Computed values

HSE06 run on BiSbTe3 (P2/m), interstitial Mo, an ordered alloy finished: distance from the Mo atom to its nearest neighbour, Te (charge +3) = 2.80 Å, distance from the Mo atom to its nearest neighbour, Sb (charge +1) = 2.67 Å, distance from the Mo atom to its nearest neighbour, Sb (charge 0) = 2.59 Å